Computed values

crystal & functional & C-N bond length in the transition state (breaking bond) [Å] & abs(ν$_{imag}$) at the TS, rigid slab [1/cm] & transition-state net Bader charge of the adsorbate [e] & ZPVE correction to the forward barrier height [eV] \\
\hline
reaction CNH* → NH* + C* on Al-terminated D023-ZrAl3(110) & rev-vdW-DF2 & 2.05 & 415 & -3.22 & -0.08 \\